When ZrRhGe (Pnma) is calculated with r2SCAN, the electric field gradient Vzz at Zr is -3.93 ×10²¹ V/m², the Zr-site field-gradient asymmetry parameter is 0.02, the abs(CQ) for Zr is 16.7 MHz, the highest pure quadrupole resonance frequency of zirconium is 5.02 MHz, the electric field gradient Vzz at Rh is -3.24 ×10²¹ V/m² and the Rh-site field-gradient asymmetry parameter is 0.77.
When ordered LaPd₂Sb₀.₅As₁.₅ (P4̄m2) is calculated with r2SCAN, the electric field gradient Vzz at La is 1.54 ×10²¹ V/m², the La-site field-gradient asymmetry parameter is 0.93, the abs(CQ) for La is 7.69 MHz, the highest pure quadrupole resonance frequency of lanthanum is 1.49 MHz, the electric field gradient Vzz at Sb is -19.0 ×10²¹ V/m² and the Sb-site field-gradient asymmetry parameter is 0.00.